Calculated properties

## SnNiCa (space group P4/nmm, tetragonal), -2% [001] uniaxial strain
r²SCAN results
calculated band gap Eg: 0.0 eV

## SnBrI (space group Pnma, orthorhombic), +0.5% biaxial strain parallel to (001)
GW (G0W0@HSE06) results
calculated band gap Eg: 3.6 eV

## RuTiZrPb3O9 (space group Amm2, orthorhombic)
r²SCAN+rVV10 results
calculated band gap Eg: 0.0 eV

## Cu2CsP (space group I41/amd, tetragonal), pressure: 0.5 GPa
GLLB-SC results
calculated band gap Eg: 2.6 eV